Relaxed structures from a DFT study of La on Si's site in a stack of amorphous SiO2 between TaN(001) electrodes with 4.0 more O per nm²

They can include metastable forms and reference structures, such as a clean host or a free molecule. Learned potentials proposed many of the starting structures, and made any amorphous part.

A periodic cell (LaN65O104Si46Ta65), relaxed in r2SCAN:
281
Lattice="11.2093 0 0 0 11.2093 0 0.1542 0.5646 28.8184" pbc="T T T"
Ta 3.776 3.697 0.002
Ta 1.273 5.475 0.032
N 9.419 9.292 0.005
N 11.191 0.751 0.119
N 8.595 2.37 0.061
Ta 10.766 2.944 0.069
N 1.691 3.236 0.102
N 5.982 4.15 0.08
N 3.398 5.955 0.134
N 7.719 6.784 0.105
Ta 9.918 7.188 0.064
N 0.883 7.632 0.075
Ta 7.209 8.931 0.125
Ta 2.183 1.002 0.225
N 10.285 5.043 0.2
Ta 9.083 0.177 0.263
N 8.169 4.671 1.621
Ta 5.199 8.585 2.037
N 6.4 1.998 2.106
N 4.021 3.893 2.134
Ta 2.581 10.248 2.072
Ta 4.148 1.681 2.187
N 1.103 5.284 2.176
N 5.522 6.357 2.152
N 9.911 7.258 2.237
N 3.041 8.1 2.217
Ta 9.512 9.502 2.19
Ta 6.79 10.91 2.196
N 8.828 0.463 2.322
Ta 11.03 0.6 2.301
Ta 8.532 2.641 2.305
N 10.795 2.853 2.251
Ta 1.878 3.249 2.268
Ta 6.185 4.219 2.307
Ta 3.24 5.941 2.275
Ta 7.755 6.634 2.334
Ta 0.957 7.49 2.293
N 7.427 8.79 2.29
N 0.487 9.695 2.288
N 4.668 10.746 2.279
N 1.965 1.109 2.373
Ta 10.148 4.997 2.361
N 4.429 1.505 4.346
Ta 6.481 2.192 4.292
Ta 3.785 3.637 4.301
Ta 1.314 5.573 4.319
Ta 5.694 6.341 4.323
Ta 9.814 7.029 4.342
N 5.022 8.403 4.263
N 2.56 10.222 4.335
N 6.908 11.194 4.343
N 0.056 0.892 4.427
Ta 10.581 2.943 4.361
Ta 8.147 4.623 4.444
N 9.386 9.215 4.416
Ta 9.125 0.201 4.476
N 8.562 2.383 4.546
N 1.562 3.39 4.481
N 3.532 5.837 4.457
N 0.672 7.715 4.457
Ta 7.172 8.959 4.508
Ta 4.771 10.547 4.518
Ta 2.233 1.261 4.589
N 5.926 4.24 4.574
N 7.734 6.806 4.642
Ta 2.89 7.981 4.578
Ta 0.32 9.883 4.553
N 10.365 5.016 4.69
Ta 4.115 1.642 6.529
N 6.313 1.92 6.51
Ta 5.276 8.612 6.521
Ta 6.771 10.944 6.533
N 8.873 0.424 6.582
Ta 11.077 0.562 6.583
N 3.859 3.859 6.571
N 8.142 4.614 6.619
Ta 3.278 6.035 6.626
Ta 0.992 7.541 6.613
Ta 9.447 9.465 6.629
Ta 2.401 10.228 6.561
N 1.959 1.097 6.746
N 10.736 2.802 6.715
Ta 1.822 3.237 6.658
N 1.229 5.385 6.719
N 5.558 6.368 6.713
N 9.962 7.187 6.684
N 3.127 8.202 6.711
N 7.429 8.785 6.713
N 4.567 10.713 6.69
Ta 8.436 2.542 6.789
Ta 5.952 4.146 6.818
N 0.361 9.615 6.822
Ta 7.803 6.662 6.907
Ta 10.347 4.96 6.958
N 4.264 1.627 8.682
Ta 6.461 2.246 8.675
N 5.145 8.529 8.695
N 2.498 10.241 8.747
N 6.793 11.135 8.686
N 11.148 0.68 8.774
N 3.389 5.924 8.765
Ta 9.805 7.18 8.818
N 0.843 7.558 8.805
Ta 2.904 8.091 8.837
N 9.447 9.27 8.825
Ta 4.772 10.626 8.832
Ta 8.979 11.371 8.77
Ta 2.131 1.199 8.91
N 8.654 2.419 8.912
N 1.755 3.317 8.878
Ta 3.972 3.812 8.88
Ta 8.335 4.614 8.88
Ta 7.263 8.929 8.93
Ta 10.761 2.944 8.99
N 6.144 4.33 9.039
Ta 5.615 6.35 9.003
Ta 0.393 9.794 9.029
Ta 1.186 5.361 9.144
N 7.705 6.789 9.142
N 10.334 5.111 9.278
O 8.699 11.295 10.629
O 3.131 8.312 10.705
O 4.577 10.848 10.726
O 2.384 1.092 10.79
O 4.054 3.717 10.813
O 7.013 9.021 10.797
O 10.916 2.498 10.929
O 5.164 6.672 10.86
O 0.185 9.54 10.909
O 1.484 5.463 11.051
O 8.958 3.946 11.499
O 9.493 7.776 11.537
O 6.578 3.273 11.615
Si 3.592 0.5 11.7
Si 4.159 7.61 11.743
Si 4.986 3.183 12.009
Si 9.902 2.741 12.141
O 7.511 5.881 12.121
Si 10.457 9.028 12.136
Si 8.487 11.278 12.212
Si 6.556 9.229 12.341
O 4.489 1.68 12.357
Si 7.634 4.279 12.403
O 5.027 8.734 12.55
O 8.855 1.569 12.613
Si 1.97 5.675 12.599
O 3.174 6.773 12.703
Si 8.445 7.082 12.673
O 7 10.768 12.678
O 9.574 10.216 12.757
O 2.886 10.747 12.787
O 7.481 8.241 13.23
O 5.096 4.153 13.287
O 2.592 4.401 13.364
O 11.244 8.442 13.406
O 0.72 6.009 13.54
O 10.422 3.193 13.609
O 9.411 6.595 13.856
O 7.981 4.029 13.955
Si 10.933 7.048 14.216
Si 3.892 4.449 14.33
Si 2.491 10.696 14.331
Si 9.3 3.458 14.793
O 0.985 11.218 14.817
O 2.224 9.243 15.129
O 4.396 5.729 15.178
O 3.611 11.499 15.18
O 3.698 3.215 15.333
O 8.704 2.125 15.538
O 6.097 2.207 15.846
O 9.949 4.531 15.808
O 11.082 7.209 15.803
Si 1.127 10.101 16.049
Si 7.479 1.675 16.488
Si 4.752 2.827 16.494
O 7.283 11.264 16.629
O 10.957 9.561 16.701
Si 4.864 5.725 16.756
O 8.752 7.847 16.846
Si 3.546 11.445 16.824
O 6.157 6.711 16.902
Si 10.362 8.018 17.025
O 10.94 2.606 17.18
O 5.247 4.198 17.205
Si 10.766 4.165 17.218
O 2.048 10.849 17.195
O 4.712 10.432 17.277
O 3.975 1.708 17.369
O 0.995 4.96 17.408
O 3.518 6.047 17.572
Si 7.323 7.602 17.634
Si 6.262 10.553 17.718
O 6.752 9.062 17.939
O 7.704 2.22 18.017
O 9.723 4.695 18.382
Si 2.275 5.343 18.367
O 10.83 7.605 18.492
La 10.848 0.839 18.577
O 1.611 1.642 18.986
O 7.657 6.911 19.026
O 6.328 11.465 19.05
O 2.8 4.041 19.178
Si 7.277 1.521 19.445
O 1.86 6.545 19.353
O 0.265 10.21 19.66
Si 0.426 7.086 19.841
Si 2.455 2.601 19.889
Si 9.729 4.779 19.999
O 8.675 1.029 20.093
O 3.861 1.838 20.282
O 6.364 2.529 20.362
O 10.857 5.817 20.445
O 10.162 3.356 20.581
Si 7.902 6.788 20.61
O 8.32 5.222 20.71
O 0.645 8.096 21.052
O 8.034 10.168 21.072
O 1.522 2.916 21.215
Si 0.425 9.703 21.152
O 10.725 1.062 21.315
Si 5.121 1.937 21.274
O 9.091 7.726 21.262
O 6.772 7.665 21.446
Si 9.247 11.319 21.491
Si 11.182 2.581 21.56
Si 7.968 8.786 21.867
O 1.789 10.203 21.948
O 10.288 10.072 22.025
O 5.955 0.754 22.062
O 4.36 2.563 22.597
O 8.525 0.81 22.819
O 10.961 2.966 23.125
Si 7.003 0.976 23.294
O 7.843 9.215 23.435
Si 2.383 10.165 23.426
O 3.636 11.22 23.603
Si 3.645 1.647 23.746
O 2.066 1.873 23.786
O 2.902 8.704 23.933
O 6.875 2.442 24.027
Si 0.695 2.472 24.324
O 1.17 10.44 24.457
O 6.49 11.219 24.49
O 8.779 7.561 24.92
Si 8.523 9.156 24.885
O 5.706 4.542 25.047
O 3.929 6.564 25.041
O 4.433 2.138 25.096
O 1.253 3.769 25.129
O 5.188 8.933 25.123
O 9.781 10.152 25.076
O 11.106 1.351 25.225
Si 5.864 2.927 25.186
O 10.612 5.671 25.188
Si 3.764 8.176 25.174
Si 11.177 10.931 25.358
Si 6.012 10.213 25.627
Si 4.82 5.558 25.935
Si 9.495 6.567 25.919
Si 0.439 4.777 26.043
O 7.47 9.562 26.151
O 6.482 2.639 26.708
O 8.492 5.538 26.689
O 3.124 8.486 26.676
O 5.208 11.005 26.78
O 3.979 4.576 26.931
O 5.704 6.556 26.892
O 0.358 10.564 26.899
O 10.829 3.741 27.019
O 1.324 5.783 26.952
O 10.16 7.572 27.008
Ta 8.193 4.942 28.467
Ta 6.558 2.578 28.594
Ta 3.17 8.674 28.558
N 5.304 8.945 28.588
N 2.723 10.727 28.608
Ta 4.916 11.065 28.707
N 4.45 2.108 28.786
Ta 5.804 6.932 28.758
Ta 0.539 10.337 28.763
N 7.05 11.695 28.812

A periodic cell (LaN65O104Si46Ta65), relaxed in r2SCAN:
281
Lattice="11.2093 0 0 0 11.2093 0 0.1542 0.5646 28.8184" pbc="T T T"
Ta 3.785 3.69 0.011
Ta 1.287 5.446 0.012
N 9.449 9.27 0.036
N 6.903 11.12 0.004
N 8.61 2.363 0.067
Ta 10.785 2.945 0.07
N 1.707 3.217 0.105
N 5.987 4.139 0.089
N 3.409 5.942 0.134
N 7.733 6.774 0.111
Ta 9.936 7.153 0.069
N 0.886 7.63 0.069
Ta 7.218 8.925 0.144
N 11.194 0.752 0.155
Ta 2.189 0.982 0.226
N 10.294 5.026 0.189
Ta 9.09 0.161 0.277
N 8.181 4.658 1.623
Ta 5.208 8.576 2.042
N 6.409 1.987 2.11
N 4.03 3.885 2.145
Ta 2.589 10.231 2.061
Ta 4.156 1.672 2.191
N 1.112 5.277 2.165
N 5.532 6.348 2.164
N 9.919 7.248 2.239
N 3.05 8.086 2.212
Ta 9.507 9.496 2.204
Ta 6.802 10.901 2.201
N 8.835 0.458 2.337
Ta 11.034 0.591 2.318
Ta 8.54 2.631 2.31
N 10.803 2.844 2.257
Ta 1.886 3.239 2.274
Ta 6.195 4.208 2.314
Ta 3.247 5.931 2.277
Ta 7.766 6.619 2.338
Ta 0.962 7.482 2.29
N 7.431 8.775 2.309
N 0.482 9.687 2.272
N 4.678 10.734 2.283
N 1.976 1.094 2.377
Ta 10.159 4.987 2.363
N 4.433 1.491 4.348
Ta 6.481 2.18 4.298
Ta 3.789 3.619 4.309
Ta 1.319 5.563 4.319
Ta 5.689 6.339 4.335
Ta 9.818 7.019 4.343
N 5.023 8.401 4.266
N 2.558 10.202 4.331
N 0.056 0.887 4.444
Ta 10.581 2.932 4.365
Ta 8.151 4.61 4.446
N 9.387 9.204 4.429
N 6.907 11.177 4.354
Ta 9.126 0.19 4.483
N 1.565 3.375 4.488
N 3.534 5.82 4.458
N 0.679 7.708 4.455
Ta 7.172 8.945 4.524
Ta 4.763 10.539 4.529
Ta 2.235 1.238 4.602
N 8.562 2.372 4.554
N 5.928 4.232 4.578
N 7.736 6.794 4.641
Ta 2.893 7.966 4.584
Ta 0.324 9.874 4.56
N 10.369 5.007 4.688
Ta 4.12 1.611 6.536
N 6.31 1.907 6.516
Ta 5.265 8.599 6.53
Ta 6.766 10.928 6.543
N 8.87 0.412 6.587
Ta 11.075 0.552 6.596
N 3.854 3.841 6.571
N 8.134 4.602 6.621
Ta 3.276 6.029 6.628
Ta 0.988 7.525 6.615
Ta 9.458 9.452 6.641
Ta 2.411 10.27 6.565
N 10.729 2.792 6.726
Ta 1.822 3.235 6.663
N 1.226 5.372 6.716
N 5.552 6.359 6.724
N 9.957 7.178 6.68
N 3.106 8.213 6.71
N 7.429 8.775 6.723
N 4.573 10.696 6.725
N 1.95 1.121 6.791
Ta 8.429 2.531 6.798
Ta 5.942 4.135 6.819
N 0.379 9.61 6.835
Ta 7.796 6.651 6.905
Ta 10.342 4.952 6.956
N 4.239 1.609 8.691
Ta 6.454 2.234 8.681
N 5.134 8.525 8.701
N 6.782 11.128 8.704
N 11.138 0.661 8.791
N 3.375 5.916 8.77
Ta 9.802 7.157 8.814
N 0.833 7.548 8.807
Ta 2.899 8.07 8.832
N 9.45 9.246 8.833
N 2.499 10.232 8.761
Ta 8.969 11.349 8.775
N 8.646 2.403 8.921
N 1.746 3.295 8.875
Ta 3.961 3.8 8.875
Ta 8.322 4.599 8.876
Ta 7.251 8.924 8.936
Ta 4.77 10.627 8.884
Ta 2.09 1.147 8.98
Ta 10.754 2.936 8.988
N 6.138 4.317 9.039
Ta 5.604 6.332 9.014
Ta 1.163 5.353 9.137
N 7.694 6.778 9.135
Ta 0.39 9.775 9.061
N 10.315 5.089 9.278
O 8.693 11.253 10.634
O 3.122 8.319 10.7
O 2.389 1.07 10.846
O 4.053 3.734 10.804
O 6.998 8.996 10.805
O 4.558 10.852 10.777
O 10.924 2.457 10.92
O 5.142 6.659 10.864
O 0.181 9.506 10.94
O 1.422 5.461 11.046
O 8.994 3.928 11.518
O 6.592 3.288 11.62
O 9.483 7.755 11.561
Si 4.13 7.599 11.745
Si 3.619 0.536 11.78
Si 5.001 3.237 12.004
Si 9.914 2.694 12.134
O 7.508 5.847 12.129
Si 10.444 9.002 12.171
Si 8.471 11.248 12.214
O 4.533 1.733 12.359
Si 7.669 4.253 12.42
Si 6.537 9.201 12.35
O 8.83 1.547 12.591
Si 1.921 5.663 12.588
O 5.007 8.711 12.555
O 3.118 6.766 12.677
Si 8.427 7.056 12.682
O 6.984 10.741 12.683
O 9.56 10.197 12.774
O 2.985 10.9 12.988
O 7.462 8.213 13.238
O 5.081 4.233 13.261
O 2.561 4.372 13.307
O 11.194 8.404 13.461
O 10.454 3.089 13.611
O 0.697 5.98 13.573
O 9.373 6.535 13.865
O 8.029 3.961 13.961
Si 10.883 6.997 14.245
Si 3.848 4.496 14.286
Si 2.432 10.866 14.494
Si 9.318 3.322 14.787
O 0.811 11.177 14.786
O 4.252 5.835 15.09
O 2.212 9.318 15.129
O 3.708 3.296 15.33
O 3.27 0.584 15.508
O 8.752 1.975 15.541
O 6.231 2.534 15.663
O 9.991 4.34 15.835
O 10.956 7.122 15.842
Si 0.975 10.022 15.985
Si 7.389 1.7 16.407
Si 4.868 2.979 16.422
O 6.849 11.377 16.526
Si 4.769 5.867 16.65
O 10.773 9.494 16.617
O 6.025 6.886 16.73
O 8.624 7.869 16.93
Si 10.239 7.97 17.043
O 5.264 4.394 17.117
Si 3.201 0.548 17.213
O 1.715 10.743 17.222
Si 10.735 4.186 17.299
O 4.354 1.839 17.39
O 0.947 5.019 17.356
O 3.433 6.165 17.507
O 11.007 2.666 17.604
Si 7.117 7.734 17.588
O 4.313 10.584 17.586
Si 5.922 10.677 17.718
O 6.515 9.191 17.793
O 7.66 2.2 17.943
Si 2.245 5.375 18.286
O 2.24 1.406 18.387
O 9.649 4.824 18.355
La 11 0.636 18.47
O 10.792 7.61 18.506
O 2.844 4.005 18.942
O 7.279 7.011 19.003
O 6.265 11.484 19.077
Si 7.28 1.498 19.374
O 1.795 6.447 19.398
Si 2.624 2.507 19.521
O 0.496 10.229 19.713
O 8.687 0.93 19.948
Si 0.365 7.043 19.854
Si 9.608 4.817 19.979
O 3.927 1.863 20.242
O 6.448 2.531 20.356
O 1.339 2.601 20.535
O 10.768 5.799 20.479
Si 7.728 6.841 20.531
O 9.969 3.369 20.553
O 8.178 5.285 20.608
O 8.979 7.774 21.068
O 0.604 8.058 21.061
O 7.93 10.186 21.08
O 10.656 1.018 21.222
Si 5.188 1.956 21.241
Si 0.445 9.666 21.191
Si 11.116 2.538 21.311
Si 9.191 11.297 21.408
O 6.695 7.671 21.523
Si 7.916 8.789 21.844
O 10.233 10.036 21.923
O 1.756 10.159 22.05
O 5.958 0.757 22.06
O 4.411 2.587 22.552
O 8.532 0.831 22.75
O 11.176 3.029 22.854
Si 7.025 0.971 23.276
O 7.891 9.192 23.419
Si 2.439 10.153 23.485
O 3.692 11.213 23.586
Si 3.713 1.643 23.694
O 2.137 1.888 23.661
O 6.915 2.429 24.031
O 2.961 8.686 23.952
Si 0.749 2.488 24.145
O 6.527 11.199 24.466
O 1.294 10.456 24.582
O 8.82 7.546 24.914
Si 8.576 9.143 24.862
O 11.097 1.372 24.993
O 1.236 3.759 25.029
O 3.968 6.543 25.048
O 9.849 10.133 25
O 4.468 2.133 25.06
O 5.748 4.53 25.057
O 5.24 8.91 25.144
Si 5.901 2.915 25.188
O 10.615 5.633 25.193
Si 3.815 8.153 25.197
Si 11.199 10.977 25.314
Si 6.065 10.202 25.621
Si 4.854 5.537 25.946
Si 9.513 6.547 25.924
Si 0.453 4.725 26.017
O 7.535 9.569 26.128
O 6.498 2.618 26.712
O 8.504 5.525 26.694
O 3.153 8.463 26.685
O 5.257 10.992 26.775
O 4.005 4.554 26.934
O 1.342 5.727 26.935
O 5.728 6.542 26.904
O 0.283 10.704 26.899
O 10.88 3.678 27.008
O 10.182 7.555 27.009
Ta 8.191 4.93 28.47
Ta 6.569 2.568 28.603
Ta 3.168 8.661 28.57
N 5.311 8.935 28.595
N 2.734 10.721 28.576
Ta 0.561 10.366 28.741
Ta 4.925 11.055 28.698
N 4.457 2.097 28.791
Ta 5.818 6.926 28.769

A periodic cell (N65O104Si47Ta65), relaxed in r2SCAN:
281
Lattice="11.2093 0 0 0 11.2093 0 0.1542 0.5646 28.8184" pbc="T T T"
Ta 3.773 3.691 0.014
N 6.88 11.115 0.02
N 11.17 0.745 0.148
N 8.59 2.365 0.066
Ta 10.745 2.934 0.102
N 1.684 3.231 0.131
N 5.973 4.145 0.093
Ta 1.283 5.466 0.08
N 3.402 5.949 0.14
N 7.722 6.777 0.113
Ta 9.901 7.16 0.08
N 0.853 7.625 0.064
N 9.447 9.289 0.056
Ta 2.186 1.027 0.232
N 10.275 5.034 0.21
Ta 7.205 8.935 0.194
Ta 9.067 0.169 0.288
N 8.156 4.652 1.623
Ta 2.551 10.186 2.042
N 6.395 1.972 2.115
N 4.012 3.88 2.148
Ta 5.219 8.573 2.082
Ta 4.146 1.657 2.173
N 1.092 5.258 2.214
N 5.519 6.338 2.171
N 3.046 8.073 2.223
Ta 9.505 9.488 2.225
Ta 6.777 10.882 2.219
N 8.812 0.449 2.328
Ta 11.024 0.582 2.319
Ta 8.529 2.626 2.314
N 10.795 2.833 2.274
Ta 1.882 3.222 2.303
Ta 6.174 4.197 2.328
Ta 3.233 5.932 2.278
Ta 7.752 6.605 2.349
N 9.903 7.238 2.256
Ta 0.946 7.475 2.299
N 7.439 8.764 2.346
N 0.464 9.675 2.299
N 4.645 10.72 2.282
N 1.964 1.064 2.386
Ta 10.138 4.973 2.376
Ta 6.46 2.162 4.3
Ta 3.779 3.602 4.312
Ta 1.312 5.549 4.339
Ta 5.679 6.315 4.341
N 5.014 8.388 4.294
N 2.54 10.172 4.332
N 4.41 1.481 4.359
Ta 10.574 2.908 4.367
Ta 9.808 7 4.366
N 6.89 11.156 4.373
Ta 9.114 0.181 4.453
N 0.042 0.863 4.463
N 1.562 3.353 4.508
Ta 8.137 4.591 4.45
N 3.523 5.8 4.469
N 0.671 7.694 4.462
Ta 7.163 8.932 4.549
N 9.384 9.196 4.451
Ta 2.216 1.202 4.626
N 8.548 2.361 4.561
N 5.92 4.213 4.598
N 7.725 6.777 4.641
Ta 2.884 7.945 4.596
Ta 0.317 9.861 4.596
Ta 4.734 10.535 4.555
N 10.363 4.982 4.695
N 6.294 1.894 6.524
N 8.858 0.389 6.569
Ta 11.064 0.52 6.623
Ta 4.101 1.577 6.568
N 3.843 3.802 6.581
N 8.158 4.558 6.624
Ta 3.277 5.995 6.648
Ta 0.986 7.487 6.629
Ta 5.261 8.584 6.554
Ta 2.447 10.252 6.585
Ta 6.752 10.909 6.566
Ta 1.821 3.172 6.668
N 1.242 5.325 6.715
N 5.548 6.34 6.716
N 9.958 7.155 6.68
N 3.103 8.181 6.722
N 7.44 8.738 6.708
Ta 9.467 9.441 6.671
N 1.934 1.075 6.846
Ta 8.428 2.488 6.816
N 10.726 2.767 6.76
Ta 5.944 4.124 6.838
N 0.406 9.577 6.829
N 4.577 10.672 6.776
Ta 7.791 6.611 6.902
Ta 10.368 4.938 6.961
N 4.222 1.575 8.725
Ta 6.474 2.173 8.691
N 5.125 8.488 8.719
N 6.77 11.122 8.746
N 11.129 0.633 8.81
Ta 8.264 4.581 8.839
N 3.374 5.877 8.792
Ta 9.815 7.091 8.826
N 0.835 7.507 8.816
Ta 2.901 8.018 8.84
N 9.449 9.191 8.846
N 2.508 10.195 8.788
Ta 8.958 11.311 8.779
N 1.761 3.24 8.868
Ta 4.015 3.79 8.888
Ta 7.241 8.931 8.897
Ta 4.756 10.592 8.943
N 8.649 2.374 8.951
Ta 10.745 2.893 9.008
Ta 5.603 6.283 8.996
Ta 0.372 9.758 9.004
Ta 2.087 1.104 9.051
N 6.164 4.256 9.098
Ta 1.128 5.304 9.073
N 7.692 6.766 9.114
N 10.26 5.012 9.29
O 3.13 8.275 10.719
O 8.703 11.216 10.659
O 4.145 3.658 10.827
O 7.005 8.962 10.79
O 2.388 0.991 10.936
O 11.023 2.333 10.939
O 5.176 6.607 10.87
O 0.213 9.441 10.902
O 4.543 10.802 10.866
O 1.39 5.378 11.024
O 9.512 7.613 11.445
O 9.13 3.756 11.643
O 6.7 3.094 11.711
Si 4.149 7.532 11.73
Si 3.624 0.492 11.879
Si 5.09 3.154 12.014
O 7.557 5.638 12.09
Si 10.482 8.857 12.072
Si 10.052 2.516 12.187
Si 8.524 11.111 12.233
Si 6.563 9.096 12.333
O 4.546 1.694 12.45
Si 7.788 4.07 12.484
Si 1.949 5.546 12.521
O 3.134 6.663 12.642
Si 8.451 6.902 12.556
O 5.025 8.628 12.58
O 8.988 1.364 12.7
O 9.576 9.994 12.749
O 7.042 10.614 12.747
O 5.191 4.212 13.238
O 2.639 4.253 13.229
O 7.484 8.034 13.152
O 3.029 10.966 13.223
O 11.276 8.225 13.332
O 0.785 5.802 13.61
O 10.599 2.911 13.679
O 9.426 6.364 13.711
O 8.165 3.802 14.052
Si 10.914 6.84 14.125
Si 3.913 4.501 14.18
O 0.629 11.413 14.536
Si 2.248 11.018 14.622
Si 9.433 3.054 14.816
O 4.225 5.883 14.965
O 3.873 3.348 15.312
O 8.835 1.703 15.545
O 1.853 9.637 15.465
O 6.352 2.408 15.631
O 2.98 0.762 15.749
O 10.837 6.939 15.731
Si 0.36 10.323 15.759
O 10.281 9.4 15.957
O 10.127 3.834 16.055
Si 5.115 3.147 16.322
Si 7.494 1.595 16.445
Si 4.752 5.933 16.501
O 6.913 11.299 16.623
O 5.773 7.156 16.67
Si 10.01 7.957 16.692
O 8.401 7.778 16.753
O 5.579 4.579 16.881
O 0.436 11.171 17.126
Si 3.555 0.908 17.241
O 1.035 4.52 17.439
O 3.417 5.912 17.394
O 4.514 2.176 17.469
Si 10.782 3.805 17.529
Si 6.986 7.748 17.564
O 4.394 10.801 17.63
O 7.673 2.247 17.935
Si 6.03 10.708 17.867
O 6.489 9.199 18.037
O 10.672 7.818 18.148
O 11.032 2.288 18.157
O 2.286 1.433 18.341
Si 2.238 5.252 18.26
Si 0.622 0.903 18.372
O 9.774 4.632 18.483
O 7.168 6.873 18.891
O 1.67 6.524 19.047
O 6.33 0.391 19.16
O 2.901 4.031 19.152
Si 7.302 1.673 19.433
Si 0.318 7.329 19.45
Si 2.663 2.549 19.725
O 0.609 11.205 19.67
Si 9.721 5.005 20.075
O 8.662 1.284 20.165
O 3.944 1.736 20.228
O 6.341 2.698 20.313
O 10.737 6.227 20.314
O 0.758 8.632 20.253
Si 7.695 6.942 20.418
O 8.253 5.427 20.625
O 1.402 2.566 20.698
O 10.22 3.715 20.833
O 8.91 7.987 20.783
Si 0.512 10.096 20.896
O 7.881 10.383 21.066
Si 5.194 2.016 21.263
O 6.674 7.785 21.403
Si 9.164 11.497 21.444
O 10.246 10.17 21.517
O 10.584 1.239 21.645
Si 11.182 2.678 21.557
Si 7.889 8.931 21.703
O 1.772 10.278 21.912
O 6.006 0.871 22.06
O 4.326 2.631 22.51
O 8.522 0.785 22.901
O 0.136 3.256 23.054
Si 7.013 1.003 23.344
O 7.993 9.176 23.302
Si 2.41 10.201 23.4
O 3.686 11.237 23.485
Si 3.712 1.658 23.698
O 2.142 1.881 23.757
O 2.914 8.732 23.9
O 6.907 2.462 24.076
Si 0.812 2.537 24.321
O 1.227 10.507 24.44
O 6.431 11.184 24.429
Si 8.609 9.131 24.783
O 8.884 7.538 24.851
O 4.487 2.131 25.043
O 3.905 6.571 25.045
O 9.861 10.146 24.957
O 11.114 1.404 25.084
O 5.697 4.561 25.058
O 5.185 8.91 25.101
Si 5.893 2.955 25.236
O 1.363 3.748 25.243
O 10.654 5.628 25.217
Si 3.744 8.187 25.184
Si 11.205 10.985 25.33
Si 6.05 10.167 25.598
Si 9.527 6.55 25.917
Si 4.803 5.573 25.954
O 7.535 9.534 26.008
Si 0.478 4.758 26.105
O 6.486 2.653 26.74
O 8.496 5.543 26.682
O 3.105 8.508 26.672
O 5.285 10.951 26.78
O 3.975 4.571 26.936
O 5.688 6.571 26.905
O 0.336 10.655 26.88
O 10.844 3.714 27.042
O 1.337 5.792 26.991
O 10.152 7.569 27.014
Ta 8.183 4.94 28.467
N 2.75 10.778 28.532
Ta 3.105 8.679 28.586
N 5.275 8.939 28.644
Ta 6.532 2.567 28.656
Ta 4.896 11.046 28.695
N 4.44 2.096 28.759
Ta 5.803 6.935 28.782
Ta 0.61 10.355 28.767
